First-principles data

We ran LDA on C15 Cr₂Zr and found that its calculated band-gap energy is 0.00 eV. We ran r²SCAN on Be₃Hg₂S₅ (space group R3m) and found that its lowest Γ-point phonon frequency excluding acoustic modes (imaginary reported as negative) is 24.48 cm⁻¹. When GaGe₂SbSe₅ (space group P3m1) is calculated with optB88-vdW, the heat of formation is -0.33 eV atom⁻¹. We ran HSE06 on FeCo2AlC (space group P4/mmm) and found that its calculated band-gap energy is 0.00 eV. When In₂RbKAs₂O (space group Cm) is calculated with PBEsol, the atomic volume is 26.3 Å³ per atom. When IrMo₃ (space group Pm3̄n) (under uniaxial strain of -1% in the [111] direction) is calculated with PET-OMat-S (machine-learned potential), the strain-induced change in total energy is 0.854 meV/atom and the tension-positive uniaxial stress is -1.823 GPa. When TiHf2V (space group F-43m) is calculated with AM05, the atomic volume is 18.0 Å³ per atom. We ran HSE06 on MoCs₂O₂S₂ (space group C2/c) and found that its atomic volume is 30.5 Å³ per atom. We ran r²SCAN on TlFrIBr (space group P2/m) and found that its m_e* is 0.45 m_0. We ran r²SCAN on PdPtH6 (space group R-3) and found that its lattice parameter a is 4.531 Å, its c lattice constant is 11.52 Å, its theoretical density is 7.481 g/cc and its mean NN distance is 1.681 Å. When Ti4Pt (space group R-3m) is calculated with HSE06, the electronic density of states near the Fermi level (within about 0.2 eV) is 0.847 states/eV per atom. We ran HSE06 on Co₃Mo (space group P6₃/mmc) (constrained to the MoRh₃ lattice) (remark: doubtful; without LO-TO splitting) and found that its maximum zone-center phonon frequency (no LO-TO splitting) is 274 cm⁻¹. When NiPt₂Fe (space group P4/mmm) (under uniaxial strain of -0.75% in the [001] direction) is calculated with HSEsol, the electronic density of states near the Fermi level (within about 0.2 eV) is 0.287 states/eV per atom, the DOS spin polarization near E_F is -43.90 %, the maximum atom-resolved spin moment is 3.731 Bohr magnetons, the strain-induced change in total energy is 0.566 meV/atom and the tension-positive uniaxial stress is -1.605 GPa. We ran r²SCAN on GaIn₅P₆ (space group P31m) and found that its lattice parameter a is 7.124 Å, its c lattice constant is 6.758 Å, its theoretical density is 4.638 g/cc and its mean NN distance is 2.475 Å. When ordered Zn₀.₅Hg₀.₅S (space group I4̄2d) is calculated with GLLB-SC, the m_e* is 0.12 m_0. We ran optB86b-vdW on MoW₅N₆ (space group P6̄m2) and found that its heat of formation is -0.35 eV atom⁻¹. When Ag4TeS7 (space group P1) is calculated with PBEsol, the K_0 is 32 GPa. When Pd₃V₂Nb (space group P4/mmm) is calculated with SCAN, the heat of formation is -0.28 eV atom⁻¹. When InZn₂LiO₄ (space group I4̄2m) is calculated with evGW0@PBEsol, the calculated smallest direct gap is 2.803 eV. When SnSc₂Te (space group C2/m) is calculated with PET-OMAD-S (machine-learned potential), the atomic volume is 24.6 Å³ per atom. We ran r²SCAN on NiSn4 (space group I4/mmm) (+2.4% biaxial strain in the (001) plane) and found that its (001) out-of-plane strain is -1.062 %. We ran PBEsol on half-Heusler titanium cobalt antimonide (space group F4̄3m) (+2.4% biaxial strain parallel to (001)) and found that its strain-induced change in total energy is 17.29 meV/atom and its mean in-plane normal stress in the tension-positive convention is 6.978 GPa. When Ca₂SrBaSb₂O (space group I4mm) (-3.6% biaxial strain parallel to (001)) is calculated with HSE06, the lattice parameter a is 4.663 Å, the c lattice constant is 18.03 Å, the theoretical density is 4.784 g/cc, the mean NN distance is 2.799 Å, the shortest Ca–X distance (X in the first shell) is 2.341 Å and the maximum distance from Ca to its first-shell neighbors is 2.341 Å. We ran r²SCAN on zinc orthosilicate phase III (shear strain of +4.5% between the [001] and [010] directions) and found that its lowest Γ-point phonon frequency excluding acoustic modes (imaginary reported as negative) is 67.78 cm⁻¹. When Al₅Ga₂P₇ (space group Imm2) is calculated with PET-OMat-S (machine-learned potential), the heat of formation is -0.57 eV atom⁻¹. We ran B3LYP on CdHgZn2Se4 (space group P3m1) (on the lattice of CdHgZn2S4) and found that its calculated smallest direct gap is 1.694 eV. When SnCd₃S₄ (space group I4̄2m) is calculated with PET-OMat-S (machine-learned potential), the atomic volume is 28.1 Å³ per atom. We ran HSE06 on Ni₆ZrSi₄ (space group P6̄m2) and found that its heat of formation is -0.71 eV atom⁻¹. When Pt₂CdZnMg₂O₈ (space group Imm2) (under uniaxial strain of +0.5% in the [010] direction) is calculated with r²SCAN, the strain-induced change in total energy is 0.204 meV/atom and the tension-positive uniaxial stress is 1.129 GPa. When ordered ScP₀.₅Sb₀.₅ (space group P4/mmm) is calculated with PBEsol, the atomic volume is 21.4 Å³ per atom. When Ga₄PAsSb₂ (space group R3m) (under 6 GPa) is calculated with HSE06 (remark: doubtful), the calculated band-gap energy is 0.32 eV. We ran PET-MAD-S 1.6 (machine-learned potential) on GaAl3N4 (space group P3m1) and found that its direction-averaged lattice contribution to the thermal conductivity at 300 K is 142.7 W/mK, its lattice thermal conductivity perpendicular to the c axis at 300 K is 173.4 W/mK, its c-axis lattice thermal conductivity at 300 K is 81.48 W/mK and its Tr(κ_L)/3 at 300 K with zero isotopic mass variance is 147.9 W/mK.